According to HSE, Pt3RuSr2Si4 (No. 115) (remark: without LO-TO splitting) has a highest-frequency Γ mode without LO–TO splitting of 373 cm⁻¹.
At the GFN1-xTB (tight binding) level, W2ZrSe8 (No. 164) (remark: without LO-TO splitting) shows a highest-frequency Γ mode without LO–TO splitting of 380 cm⁻¹.